DFT results

We ran r²SCAN+rVV10 shifted to the HSE06 gap on Nb3TeICl6 [P3m1, trigonal] and found that its no(589 nm) is 2.39 and its refractive index nc at 589 nm is 2.79. We ran r²SCAN+rVV10 on Ni5SbTe2 [I4/mmm, tetragonal] and found that its free-carrier plasma frequency is 3.81 eV, its root-mean-square Fermi velocity is 3.94 ×10⁵ m/s, its bulk resistivity × electron mean free path is 13.8 ×10⁻¹⁶ Ω m², its ωp,min is 1.56 eV, its ħω_p (max) is 4.53 eV and its resistivity–mean free path product along the best axis is 9.80 ×10⁻¹⁶ Ω m².